Simulation summary

Q: What does PBEsol, with the gap widened to HSE06's give for RbAu [Pm-3m] (carriers: holes)?
A: The electronic permittivity with the gap widened to HSE06's is 5.4 and the static permittivity with the gap widened to HSE06's is 9.4.

Q: What does r²SCAN+U give for RaCr2VO6 [Cmcm]?
A: The formation energy is -2.58 eV/atom.